Relaxed structures from a DFT study of the reaction O-SiH3* + tBuOH → O-SiH2(OtBu)* + H2 (co-reactant's ligand exchange; following O-H* + SiH3(NiPr2) → O-SiH3* + HNiPr2; the grafted Si is bonded to one O of the surface) on α-cristobalite SiO2(101) with 4.9 single silanols per nm²

They can include metastable forms, forms that only their symmetry keeps from distorting, and reference structures, such as a clean host or a free molecule. Many lattices were held, and may come from another functional. Learned potentials proposed many of the starting structures, and made any amorphous part.

A slab (4 C, 28 H, 65 O and 33 Si atoms), relaxed in r2SCAN+rVV10 with the first 40 atoms held:
130
Lattice="12.8567 0 0 -2.0524 12.6918 0 0 0 27.5" pbc="T T F"
H 7.08 2.814 6
H 3.353 5.987 6
H -0.375 9.16 6
H 8.755 12.333 6
H 1.73 0.184 6.474
H 10.859 3.357 6.474
H 7.132 6.53 6.474
H 3.405 9.703 6.474
O 5.86 1.102 7.332
O 2.133 4.275 7.332
O 11.262 7.448 7.332
O 7.535 10.621 7.332
Si 6.589 2.542 7.355
Si 2.862 5.715 7.355
Si -0.866 8.888 7.355
Si 8.264 12.061 7.355
Si 2.254 0.295 7.843
O 9.267 0.518 7.773
Si 11.383 3.467 7.843
O 5.539 3.691 7.773
Si 7.656 6.64 7.843
O 1.812 6.864 7.773
Si 3.929 9.813 7.843
O 10.941 10.037 7.773
O 0 2.816 7.898
O 9.129 5.989 7.898
O 5.402 9.162 7.898
O 1.675 12.335 7.898
Si 5.232 0.017 8.345
O 2.383 1.84 8.29
Si 1.505 3.19 8.345
O 11.512 5.013 8.29
Si 10.634 6.363 8.345
O 7.785 8.186 8.29
Si 6.907 9.536 8.345
O 4.058 11.358 8.29
O 7.806 2.577 8.414
O 4.078 5.75 8.414
O 0.351 8.923 8.414
O 9.481 12.096 8.414
Si 9.107 1.719 8.85
Si 10.774 11.236 8.847
O 10.411 2.674 8.868
Si 5.381 4.894 8.854
O 6.683 5.849 8.865
Si 1.651 8.064 8.854
O 2.952 9.023 8.866
O -0.775 12.189 8.871
O 1.522 3.84 9.817
O 10.69 7.019 9.816
O 6.971 10.191 9.813
O 5.175 0.61 9.857
O 8.923 1.147 10.349
O 1.479 7.462 10.345
O 10.511 10.654 10.329
O 5.229 4.329 10.364
O 9.329 5.284 11.213
O 5.523 8.522 11.205
O 0.257 2.124 11.344
Si 0.94 3.59 11.292
Si 10.051 6.731 11.261
Si 6.321 9.929 11.259
Si 4.669 0.429 11.387
O 1.819 11.724 11.548
O 8.988 7.889 11.615
O 5.315 11.135 11.604
O -0.14 4.734 11.657
O 3.682 1.649 11.805
Si 11.1 10.772 11.829
Si 9.492 1.324 11.856
Si 5.778 4.568 11.874
Si 1.999 7.659 11.868
O -0.285 10.122 11.862
O 10.974 0.693 11.992
O 7.241 3.925 12.094
O 3.482 7.05 12.072
O 5.91 6.136 12.231
O 9.621 2.881 12.267
O 2.151 3.715 12.346
Si 5.013 7.477 12.339
O 2.104 9.217 12.259
O -1.6 12.322 12.28
O 5.955 0.494 12.363
Si 12.507 1.027 12.359
Si 8.792 4.264 12.358
O 11.218 6.78 12.382
O 7.494 9.924 12.374
Si 1.175 10.53 12.44
Si 3.456 2.886 12.83
Si -0.333 5.908 12.761
O 0.973 6.852 12.831
Si 8.786 9.03 12.75
O 10.092 9.987 12.828
Si 5.162 12.256 12.768
O 8.512 0.528 12.857
O 4.75 3.839 12.883
O 9.01 4.961 13.818
O 5.183 8.174 13.804
O -0.142 1.681 13.85
O 1.05 10.903 13.988
H 9.921 4.944 14.149
O -0.716 5.254 14.207
H 6.084 8.18 14.161
O 8.423 8.327 14.174
H 4.86 10.579 14.217
O 4.951 11.539 14.204
H 8.75 7.429 14.31
O 3.159 2.433 14.366
H 4.586 0.132 14.464
H 2.307 1.998 14.497
H -0.171 4.525 14.52
H 12.434 1.139 14.594
H 6.401 1.443 15.011
Si 1.551 11.986 15.149
H 5.87 3.091 15.402
H 2.37 0.021 15.539
C 6.388 2.207 15.791
H 7.42 2.495 16.009
H 4.008 1.929 16.071
H 2.084 11.193 16.271
O 4.337 1.295 16.726
H 4.394 12.365 16.759
C 5.699 1.678 17.045
C 6.379 0.419 17.553
H 5.104 3.632 17.764
H 7.39 0.646 17.9
C 5.648 2.753 18.124
H 6.656 3.069 18.408
H 3.76 12.688 18.388
H 5.137 2.373 19.012

A slab (4 C, 28 H, 65 O and 33 Si atoms), relaxed in r2SCAN+rVV10 with the first 40 atoms held:
130
Lattice="12.8567 0 0 -2.0524 12.6918 0 0 0 27.5" pbc="T T F"
H 7.08 2.814 6
H 3.353 5.987 6
H -0.375 9.16 6
H 8.755 12.333 6
H 1.73 0.184 6.474
H 10.859 3.357 6.474
H 7.132 6.53 6.474
H 3.405 9.703 6.474
O 5.86 1.102 7.332
O 2.133 4.275 7.332
O 11.262 7.448 7.332
O 7.535 10.621 7.332
Si 6.589 2.542 7.355
Si 2.862 5.715 7.355
Si -0.866 8.888 7.355
Si 8.264 12.061 7.355
Si 2.254 0.295 7.843
O 9.267 0.518 7.773
Si 11.383 3.467 7.843
O 5.539 3.691 7.773
Si 7.656 6.64 7.843
O 1.812 6.864 7.773
Si 3.929 9.813 7.843
O 10.941 10.037 7.773
O 0 2.816 7.898
O 9.129 5.989 7.898
O 5.402 9.162 7.898
O 1.675 12.335 7.898
Si 5.232 0.017 8.345
O 2.383 1.84 8.29
Si 1.505 3.19 8.345
O 11.512 5.013 8.29
Si 10.634 6.363 8.345
O 7.785 8.186 8.29
Si 6.907 9.536 8.345
O 4.058 11.358 8.29
O 7.806 2.577 8.414
O 4.078 5.75 8.414
O 0.351 8.923 8.414
O 9.481 12.096 8.414
Si 9.107 1.72 8.853
O 10.409 2.677 8.866
Si 5.379 4.893 8.856
O 6.682 5.848 8.865
Si 1.65 8.066 8.855
O 2.954 9.02 8.866
Si 10.775 11.237 8.851
O -0.773 12.187 8.868
O 5.235 0.624 9.844
O 1.529 3.838 9.819
O 10.667 7.006 9.822
O 6.948 10.176 9.82
O 10.528 10.661 10.338
O 8.925 1.152 10.354
O 5.194 4.332 10.361
O 1.455 7.505 10.36
O 0.118 2.131 11.227
O 9.209 5.326 11.217
O 5.465 8.513 11.211
Si 4.602 0.4 11.314
Si 0.869 3.568 11.26
Si 9.991 6.745 11.257
Si 6.263 9.925 11.252
O 1.734 11.688 11.323
O -0.177 4.754 11.597
O 8.963 7.943 11.591
O 5.253 11.139 11.57
O 3.611 1.628 11.659
Si 9.41 1.36 11.887
Si 5.667 4.547 11.898
Si 1.92 7.694 11.901
Si 11.035 10.836 11.865
O -0.356 10.182 12.016
O 10.886 0.753 12.125
O 7.14 3.936 12.149
O 3.401 7.1 12.135
O 9.52 2.925 12.274
O 5.785 6.115 12.278
O 2.017 9.251 12.328
O -1.669 12.394 12.269
O 5.78 0.391 12.422
Si 12.439 1.102 12.371
O 2.031 3.618 12.379
Si 8.69 4.305 12.372
O 11.145 6.756 12.392
Si 4.945 7.491 12.364
O 7.412 9.926 12.39
Si 1.152 10.615 12.387
Si -0.395 5.881 12.742
Si 8.729 9.058 12.745
O 8.362 0.577 12.832
Si 3.349 2.768 12.786
O 0.879 6.873 12.834
O 10 10.055 12.837
Si 5.066 12.234 12.754
O 4.621 3.772 12.856
O -0.186 1.797 13.827
O 8.927 5.013 13.826
O 5.158 8.215 13.814
O 1.219 11.267 13.857
H 6.068 8.204 14.149
H 0.721 1.771 14.171
O 2.968 2.124 14.218
H 9.84 4.977 14.151
O -0.747 5.16 14.162
O 8.384 8.318 14.156
H 4.9 10.51 14.163
O 4.918 11.476 14.18
H -0.383 4.278 14.307
H 8.691 7.407 14.256
H 3.542 1.431 14.623
H 6.884 1.267 15.244
H 5.641 2.537 15.202
Si 1.761 11.414 15.382
O 4.427 0.245 15.465
H 2.764 10.371 15.67
C 6.169 1.83 15.847
H 0.604 11.286 16.297
C 5.193 0.889 16.536
H 0.462 1.69 16.647
H 1.169 1.926 16.626
H 6.726 2.401 16.594
H 4.558 11.958 16.71
H 3.675 2.406 16.809
C 3.884 12.532 17.348
C 4.205 1.657 17.403
H 3.472 0.98 17.849
H 3.19 11.848 17.848
H 6.527 0.334 18.124
H 4.735 2.17 18.209

A slab (4 C, 28 H, 65 O and 33 Si atoms), relaxed in r2SCAN+rVV10 with the first 40 atoms held:
130
Lattice="12.8567 0 0 -2.0524 12.6918 0 0 0 27.5" pbc="T T F"
H 7.08 2.814 6
H 3.353 5.987 6
H -0.375 9.16 6
H 8.755 12.333 6
H 1.73 0.184 6.474
H 10.859 3.357 6.474
H 7.132 6.53 6.474
H 3.405 9.703 6.474
O 5.86 1.102 7.332
O 2.133 4.275 7.332
O 11.262 7.448 7.332
O 7.535 10.621 7.332
Si 6.589 2.542 7.355
Si 2.862 5.715 7.355
Si -0.866 8.888 7.355
Si 8.264 12.061 7.355
Si 2.254 0.295 7.843
O 9.267 0.518 7.773
Si 11.383 3.467 7.843
O 5.539 3.691 7.773
Si 7.656 6.64 7.843
O 1.812 6.864 7.773
Si 3.929 9.813 7.843
O 10.941 10.037 7.773
O 0 2.816 7.898
O 9.129 5.989 7.898
O 5.402 9.162 7.898
O 1.675 12.335 7.898
Si 5.232 0.017 8.345
O 2.383 1.84 8.29
Si 1.505 3.19 8.345
O 11.512 5.013 8.29
Si 10.634 6.363 8.345
O 7.785 8.186 8.29
Si 6.907 9.536 8.345
O 4.058 11.358 8.29
O 7.806 2.577 8.414
O 4.078 5.75 8.414
O 0.351 8.923 8.414
O 9.481 12.096 8.414
Si 10.776 11.238 8.849
Si 9.109 1.72 8.853
O 10.409 2.678 8.865
Si 5.379 4.893 8.854
O 6.681 5.849 8.864
Si 1.65 8.065 8.855
O 2.954 9.021 8.867
O -0.772 12.187 8.869
O 5.235 0.632 9.837
O 1.534 3.833 9.822
O 10.668 7.006 9.822
O 6.929 10.183 9.822
O 10.524 10.664 10.336
O 8.942 1.148 10.356
O 5.199 4.329 10.359
O 1.455 7.495 10.355
O 0.142 2.12 11.239
O 9.218 5.32 11.218
O 5.473 8.508 11.22
Si 4.605 0.421 11.308
Si 0.882 3.563 11.268
Si 9.996 6.74 11.258
Si 6.266 9.921 11.264
O 1.767 11.696 11.348
O 3.607 1.643 11.639
O -0.168 4.747 11.601
O 8.965 7.935 11.595
O 5.246 11.121 11.62
Si 9.438 1.358 11.886
Si 5.677 4.544 11.893
Si 1.927 7.687 11.894
Si 11.046 10.825 11.857
O -0.341 10.173 11.985
O 10.912 0.756 12.135
O 7.149 3.93 12.143
O 3.407 7.087 12.122
O 9.531 2.922 12.278
O 5.797 6.111 12.274
O 2.031 9.246 12.307
O -1.649 12.377 12.281
O 5.808 0.455 12.391
Si 12.469 1.092 12.385
O 2.038 3.617 12.393
Si 8.698 4.3 12.374
O 11.153 6.754 12.39
Si 4.948 7.481 12.367
O 7.427 9.928 12.388
Si 1.164 10.608 12.384
Si -0.388 5.878 12.743
Si 8.739 9.052 12.747
Si 5.066 12.269 12.747
O 8.396 0.562 12.832
Si 3.36 2.766 12.792
O 0.887 6.871 12.831
O 10.017 10.042 12.833
O 4.631 3.773 12.852
O -0.139 1.774 13.844
O 8.929 5.007 13.828
O 5.146 8.198 13.821
O 1.243 11.238 13.866
H 0.772 1.731 14.178
O 3.013 2.096 14.214
H 9.839 4.966 14.161
O -0.746 5.162 14.163
H 6.05 8.191 14.168
O 8.389 8.322 14.161
O 4.819 11.598 14.213
H -0.358 4.294 14.329
H 8.708 7.418 14.279
H 4.785 10.634 14.256
H 3.684 1.51 14.661
H 6.022 2.881 14.915
H 3.316 12.682 15.019
H 7.276 1.629 15.05
H -0.668 10.169 15.159
Si 0.436 11.151 15.302
O 4.787 0.602 15.503
C 6.572 2.247 15.616
H -0.133 12.473 15.636
H 7.156 2.893 16.278
C 5.611 1.381 16.422
H 1.365 10.701 16.358
H 4.077 2.901 16.55
H 4.977 12.471 16.742
C 4.632 2.231 17.211
C 6.363 0.418 17.329
H 3.92 1.595 17.743
H 5.169 2.838 17.943
H 3.609 12.477 17.877
H 6.971 0.971 18.05

A slab (4 C, 28 H, 65 O and 33 Si atoms), relaxed in r2SCAN+rVV10 with the first 40 atoms held:
130
Lattice="12.8567 0 0 -2.0524 12.6918 0 0 0 27.5" pbc="T T F"
H 7.08 2.814 6
H 3.353 5.987 6
H -0.375 9.16 6
H 8.755 12.333 6
H 1.73 0.184 6.474
H 10.859 3.357 6.474
H 7.132 6.53 6.474
H 3.405 9.703 6.474
O 5.86 1.102 7.332
O 2.133 4.275 7.332
O 11.262 7.448 7.332
O 7.535 10.621 7.332
Si 6.589 2.542 7.355
Si 2.862 5.715 7.355
Si -0.866 8.888 7.355
Si 8.264 12.061 7.355
Si 2.254 0.295 7.843
O 9.267 0.518 7.773
Si 11.383 3.467 7.843
O 5.539 3.691 7.773
Si 7.656 6.64 7.843
O 1.812 6.864 7.773
Si 3.929 9.813 7.843
O 10.941 10.037 7.773
O 0 2.816 7.898
O 9.129 5.989 7.898
O 5.402 9.162 7.898
O 1.675 12.335 7.898
Si 5.232 0.017 8.345
O 2.383 1.84 8.29
Si 1.505 3.19 8.345
O 11.512 5.013 8.29
Si 10.634 6.363 8.345
O 7.785 8.186 8.29
Si 6.907 9.536 8.345
O 4.058 11.358 8.29
O 7.806 2.577 8.414
O 4.078 5.75 8.414
O 0.351 8.923 8.414
O 9.481 12.096 8.414
Si 10.775 11.238 8.848
Si 9.109 1.72 8.853
O 10.409 2.678 8.865
Si 5.379 4.893 8.855
O 6.681 5.849 8.865
Si 1.65 8.065 8.854
O 2.953 9.021 8.866
O -0.772 12.187 8.869
O 5.235 0.631 9.838
O 1.532 3.833 9.822
O 10.669 7.008 9.821
O 6.929 10.182 9.823
O 10.521 10.662 10.335
O 8.944 1.148 10.357
O 5.199 4.328 10.359
O 1.456 7.493 10.354
O 0.143 2.121 11.245
O 9.22 5.322 11.216
O 5.474 8.51 11.223
Si 4.604 0.421 11.308
Si 0.883 3.564 11.27
Si 9.997 6.742 11.257
Si 6.267 9.922 11.265
O 1.767 11.695 11.348
O 3.606 1.642 11.64
O -0.168 4.747 11.606
O 8.966 7.936 11.595
O 5.25 11.125 11.623
Si 9.44 1.36 11.887
Si 5.679 4.541 11.894
Si 1.929 7.685 11.892
Si 11.047 10.823 11.855
O -0.341 10.17 11.98
O 10.913 0.755 12.139
O 7.153 3.928 12.14
O 3.409 7.085 12.121
O 9.537 2.924 12.274
O 5.798 6.109 12.273
O 2.034 9.245 12.303
O -1.647 12.375 12.277
O 5.807 0.456 12.392
Si 12.471 1.09 12.388
O 2.042 3.621 12.391
Si 8.701 4.301 12.371
O 11.154 6.755 12.389
Si 4.95 7.479 12.368
O 7.43 9.929 12.39
Si 1.164 10.604 12.381
Si -0.387 5.882 12.744
Si 8.741 9.053 12.748
Si 5.068 12.274 12.749
O 8.394 0.571 12.835
Si 3.361 2.766 12.792
O 0.889 6.873 12.831
O 10.019 10.042 12.833
O 4.637 3.767 12.855
O -0.135 1.765 13.849
O 8.932 5.006 13.826
O 5.146 8.192 13.824
O 1.24 11.231 13.865
H 0.779 1.726 14.177
O 3.007 2.097 14.213
H 9.842 4.966 14.158
O -0.745 5.171 14.167
H 6.05 8.184 14.17
O 8.392 8.322 14.162
O 4.818 11.605 14.215
H -0.347 4.31 14.343
H 8.711 7.418 14.279
H 4.788 10.64 14.26
H 3.662 1.487 14.652
H 3.284 12.653 15.002
H 5.895 2.903 15.142
H 7.165 1.663 15.184
H -0.648 10.122 15.153
Si 0.438 11.124 15.301
O 4.722 0.533 15.495
H -0.157 12.433 15.644
C 6.444 2.217 15.793
H 1.371 10.681 16.357
C 5.486 1.265 16.499
H 7.007 2.808 16.52
H 3.89 2.713 16.677
H 4.904 12.391 16.76
C 4.449 2.021 17.311
C 6.236 0.26 17.361
H 3.744 1.324 17.77
H 3.484 12.249 17.82
H 4.937 2.595 18.102
H 6.783 0.775 18.156

A slab (4 C, 28 H, 65 O and 33 Si atoms), relaxed in r2SCAN+rVV10 with the first 40 atoms held:
130
Lattice="12.8567 0 0 -2.0524 12.6918 0 0 0 27.5" pbc="T T F"
H 7.08 2.814 6
H 3.353 5.987 6
H -0.375 9.16 6
H 8.755 12.333 6
H 1.73 0.184 6.474
H 10.859 3.357 6.474
H 7.132 6.53 6.474
H 3.405 9.703 6.474
O 5.86 1.102 7.332
O 2.133 4.275 7.332
O 11.262 7.448 7.332
O 7.535 10.621 7.332
Si 6.589 2.542 7.355
Si 2.862 5.715 7.355
Si -0.866 8.888 7.355
Si 8.264 12.061 7.355
Si 2.254 0.295 7.843
O 9.267 0.518 7.773
Si 11.383 3.467 7.843
O 5.539 3.691 7.773
Si 7.656 6.64 7.843
O 1.812 6.864 7.773
Si 3.929 9.813 7.843
O 10.941 10.037 7.773
O 0 2.816 7.898
O 9.129 5.989 7.898
O 5.402 9.162 7.898
O 1.675 12.335 7.898
Si 5.232 0.017 8.345
O 2.383 1.84 8.29
Si 1.505 3.19 8.345
O 11.512 5.013 8.29
Si 10.634 6.363 8.345
O 7.785 8.186 8.29
Si 6.907 9.536 8.345
O 4.058 11.358 8.29
O 7.806 2.577 8.414
O 4.078 5.75 8.414
O 0.351 8.923 8.414
O 9.481 12.096 8.414
Si 9.101 1.719 8.848
Si 5.382 4.896 8.846
O 10.409 2.669 8.866
O 6.682 5.852 8.864
Si 1.65 8.065 8.856
O 2.953 9.02 8.867
Si 10.775 11.239 8.855
O -0.771 12.186 8.867
O 5.253 0.617 9.847
O 1.562 3.79 9.844
O 10.676 7.006 9.822
O 6.938 10.184 9.819
O 8.844 1.148 10.334
O 5.214 4.325 10.346
O 1.456 7.491 10.357
O 10.531 10.686 10.354
O 0.108 2.089 11.224
O 9.259 5.289 11.208
O 5.46 8.513 11.196
Si 4.619 0.377 11.31
Si 0.89 3.503 11.282
Si 10.021 6.719 11.263
Si 6.265 9.919 11.255
O 1.753 11.668 11.309
O -0.132 4.714 11.599
O 8.979 7.899 11.615
O 5.251 11.121 11.609
O 3.63 1.609 11.653
Si 9.39 1.319 11.846
Si 5.713 4.559 11.867
Si 1.929 7.668 11.898
Si 11.029 10.844 11.888
O 10.853 0.657 11.951
O -0.355 10.2 12.019
O 7.175 3.931 12.126
O 3.416 7.08 12.12
O 5.824 6.124 12.245
O 9.545 2.877 12.254
Si 4.958 7.484 12.349
O 2.011 9.226 12.322
O 5.777 0.387 12.442
Si 12.36 1.081 12.355
O 2.026 3.51 12.446
Si 8.733 4.267 12.359
O 11.185 6.722 12.387
O 7.424 9.897 12.382
Si 1.164 10.601 12.379
O -1.704 12.389 12.351
Si -0.364 5.835 12.745
O 8.365 0.56 12.836
Si 3.417 2.759 12.77
O 4.649 3.799 12.813
O 0.906 6.835 12.84
Si 8.736 9.03 12.752
O 10.009 10.023 12.843
Si 5.064 12.225 12.785
O 12.421 1.855 13.77
O 8.97 4.964 13.816
O 5.169 8.194 13.805
O 1.276 11.264 13.84
H 9.883 4.932 14.142
H 6.076 8.179 14.145
H -0.457 4.148 14.197
O -0.709 5.083 14.15
O 8.376 8.305 14.167
H 4.895 10.542 14.245
O 4.878 11.507 14.224
O 3.277 2.104 14.267
H 8.702 7.405 14.29
H 0.098 1.452 14.519
H 4.051 1.614 14.57
H 1.923 1.433 15.263
Si 1.67 11.09 15.418
O 1.14 0.987 15.642
H 2.674 10.014 15.585
H 2.229 12.38 15.892
H 12.315 3.032 16.24
H 0.459 10.765 16.204
H 1.149 3.586 16.262
C 0.399 2.992 16.795
H 11.739 0.704 16.891
C 0.865 1.549 16.955
H 2.929 2.082 17.338
C 12.622 0.679 17.535
H -1.949 12.336 17.617
C 2.136 1.476 17.789
H 0.234 3.456 17.771
H 2.483 0.443 17.863
H 12.336 1.036 18.527
H 1.955 1.857 18.797

A slab (4 C, 28 H, 65 O and 33 Si atoms), relaxed in r2SCAN+rVV10 with the first 40 atoms held:
130
Lattice="12.8567 0 0 -2.0524 12.6918 0 0 0 27.5" pbc="T T F"
H 7.08 2.814 6
H 3.353 5.987 6
H -0.375 9.16 6
H 8.755 12.333 6
H 1.73 0.184 6.474
H 10.859 3.357 6.474
H 7.132 6.53 6.474
H 3.405 9.703 6.474
O 5.86 1.102 7.332
O 2.133 4.275 7.332
O 11.262 7.448 7.332
O 7.535 10.621 7.332
Si 6.589 2.542 7.355
Si 2.862 5.715 7.355
Si -0.866 8.888 7.355
Si 8.264 12.061 7.355
Si 2.254 0.294 7.843
O 9.266 0.518 7.774
Si 11.383 3.467 7.843
O 5.539 3.691 7.774
Si 7.656 6.64 7.843
O 1.812 6.864 7.774
Si 3.929 9.813 7.843
O 10.942 10.037 7.774
O 0 2.816 7.898
O 9.129 5.989 7.898
O 5.402 9.162 7.898
O 1.675 12.335 7.898
Si 5.232 0.017 8.345
O 2.383 1.84 8.29
Si 1.505 3.19 8.345
O 11.512 5.013 8.29
Si 10.634 6.363 8.345
O 7.785 8.186 8.29
Si 6.907 9.536 8.345
O 4.058 11.358 8.29
O 7.806 2.577 8.414
O 4.078 5.75 8.414
O 0.351 8.923 8.414
O 9.48 12.096 8.414
Si 9.1 1.717 8.848
Si 5.384 4.895 8.849
O 10.41 2.666 8.868
O 6.682 5.853 8.866
Si 1.652 8.067 8.854
O 2.954 9.023 8.867
Si 10.775 11.237 8.852
O -0.774 12.19 8.869
O 5.25 0.64 9.84
O 10.684 7.016 9.817
O 6.954 10.192 9.815
O 1.512 3.779 9.852
O 8.835 1.136 10.327
O 10.543 10.648 10.337
O 5.228 4.324 10.354
O 1.478 7.494 10.357
O 9.34 5.267 11.217
O 5.515 8.496 11.19
Si 4.639 0.394 11.312
Si 0.912 3.559 11.335
Si 10.05 6.722 11.265
Si 6.297 9.914 11.254
O 1.765 11.691 11.292
O 0.162 2.134 11.431
O 8.974 7.874 11.617
O 5.267 11.1 11.613
O 3.649 1.614 11.701
O -0.097 4.772 11.679
Si 9.423 1.282 11.828
O 10.881 0.601 11.873
Si 5.771 4.549 11.865
Si 1.982 7.697 11.885
Si 11.065 10.808 11.86
O -0.312 10.169 11.984
O 7.239 3.928 12.096
O 3.461 7.086 12.104
O 9.595 2.837 12.238
O 5.867 6.113 12.25
Si 5.005 7.474 12.344
O 2.088 9.261 12.283
Si 1.195 10.605 12.349
O -1.665 12.355 12.298
O 5.812 0.387 12.426
Si 12.353 1.014 12.408
O 2.123 3.631 12.417
Si 8.801 4.236 12.353
O 11.213 6.782 12.385
O 7.461 9.905 12.377
Si 8.762 9.02 12.745
O 8.405 0.527 12.832
Si 3.458 2.801 12.779
O 4.741 3.774 12.84
Si -0.331 5.929 12.795
O 10.056 9.986 12.827
Si 5.087 12.214 12.779
O 0.955 6.912 12.854
O 9.037 4.911 13.82
O 5.213 8.185 13.8
O 1.282 11.261 13.816
O 12.205 1.514 13.925
H 9.95 4.883 14.145
H 6.122 8.167 14.138
O -0.689 5.293 14.24
O 8.392 8.317 14.17
H 4.948 10.537 14.243
O 4.865 11.499 14.216
O 3.167 2.228 14.286
H 8.765 7.442 14.333
H -0.063 2.16 14.372
H -0.079 4.631 14.633
H 3.793 1.605 14.673
H 1.715 3.033 15.112
O 0.795 3.278 15.335
Si 1.696 11.319 15.389
H 2.65 10.247 15.741
H 2.313 12.645 15.663
H 0.472 11.2 16.215
H 11.364 2.514 16.346
H 0.437 0.889 16.451
H 11.63 4.234 16.708
C 0.565 3.026 16.761
H 2.062 1.465 16.881
C 11.929 3.215 16.966
C 0.992 1.599 17.069
H 2.443 3.93 17.347
H 1.075 5.058 17.287
C 1.375 4.041 17.552
H 11.672 3.038 18.012
H 0.805 1.366 18.121
H 1.219 3.9 18.625

A slab (4 C, 26 H, 65 O and 33 Si atoms), relaxed in r2SCAN+rVV10 with the first 40 atoms held:
128
Lattice="12.8567 0 0 -2.0524 12.6918 0 0 0 27.5" pbc="T T F"
H 7.08 2.814 6
H 3.353 5.987 6
H -0.375 9.16 6
H 8.755 12.333 6
H 1.73 0.184 6.474
H 10.859 3.357 6.474
H 7.132 6.53 6.474
H 3.405 9.703 6.474
O 5.86 1.102 7.332
O 2.133 4.275 7.332
O 11.262 7.448 7.332
O 7.535 10.621 7.332
Si 6.589 2.542 7.355
Si 2.862 5.715 7.355
Si -0.866 8.888 7.355
Si 8.264 12.061 7.355
Si 2.254 0.295 7.843
O 9.267 0.518 7.773
Si 11.383 3.467 7.843
O 5.539 3.691 7.773
Si 7.656 6.64 7.843
O 1.812 6.864 7.773
Si 3.929 9.813 7.843
O 10.941 10.037 7.773
O 0 2.816 7.898
O 9.129 5.989 7.898
O 5.402 9.162 7.898
O 1.675 12.335 7.898
Si 5.232 0.017 8.345
O 2.383 1.84 8.29
Si 1.505 3.19 8.345
O 11.512 5.013 8.29
Si 10.634 6.363 8.345
O 7.785 8.186 8.29
Si 6.907 9.536 8.345
O 4.058 11.358 8.29
O 7.806 2.577 8.414
O 4.078 5.75 8.414
O 0.351 8.923 8.414
O 9.481 12.096 8.414
Si 9.108 1.72 8.853
O 10.408 2.678 8.864
Si 5.379 4.893 8.856
O 6.681 5.848 8.865
Si 1.651 8.066 8.855
O 2.954 9.021 8.866
Si 10.775 11.238 8.85
O -0.773 12.187 8.868
O 5.234 0.624 9.845
O 1.529 3.843 9.815
O 10.665 7.007 9.822
O 6.945 10.178 9.82
O 10.526 10.663 10.338
O 8.937 1.151 10.356
O 5.193 4.331 10.361
O 1.456 7.505 10.36
O 0.116 2.139 11.226
O 9.192 5.343 11.222
O 5.456 8.524 11.216
Si 4.6 0.407 11.314
Si 0.864 3.578 11.254
Si 9.984 6.756 11.257
Si 6.258 9.934 11.252
O 1.729 11.697 11.332
O -0.183 4.766 11.584
O 8.963 7.961 11.587
O 5.251 11.153 11.567
O 3.61 1.639 11.65
Si 9.413 1.372 11.891
Si 5.662 4.552 11.899
Si 1.917 7.697 11.902
Si 11.031 10.844 11.864
O -0.361 10.188 12.015
O 3.398 7.105 12.141
O 10.888 0.774 12.153
O 7.133 3.94 12.157
O 9.517 2.94 12.266
O 5.781 6.121 12.272
O 2.013 9.256 12.324
O -1.669 12.402 12.263
O 5.777 0.402 12.424
Si 12.447 1.114 12.377
O 2.026 3.632 12.371
Si 8.682 4.315 12.376
O 11.139 6.764 12.392
Si 4.942 7.497 12.368
O 7.407 9.938 12.389
Si 1.147 10.618 12.39
Si -0.402 5.886 12.736
Si 8.725 9.071 12.745
O 8.359 0.591 12.832
Si 3.341 2.777 12.778
O 0.873 6.878 12.832
O 9.995 10.069 12.84
Si 5.065 12.247 12.753
O 4.613 3.78 12.858
O -0.145 1.808 13.83
O 8.922 5.017 13.832
O 5.161 8.218 13.818
O 1.209 11.259 13.865
H 0.778 1.799 14.132
O -0.755 5.152 14.149
O 2.943 2.124 14.202
H 9.834 4.977 14.158
H 6.07 8.198 14.155
O 8.374 8.329 14.153
H 4.921 10.522 14.165
O 4.917 11.488 14.179
H -0.397 4.266 14.286
H 8.703 7.429 14.27
H 3.514 1.429 14.612
H 6.839 1.323 15.202
H 5.577 2.572 15.167
Si 1.774 11.413 15.38
O 4.406 0.258 15.453
H 2.803 10.393 15.649
C 6.122 1.877 15.81
H 0.637 11.257 16.314
C 5.169 0.925 16.515
H 6.678 2.461 16.547
H 4.555 12.013 16.679
H 3.612 2.405 16.79
C 3.886 12.585 17.324
C 4.172 1.678 17.384
H 3.465 0.987 17.85
H 3.209 11.899 17.843
H 6.538 0.402 18.084
H 4.699 2.215 18.177
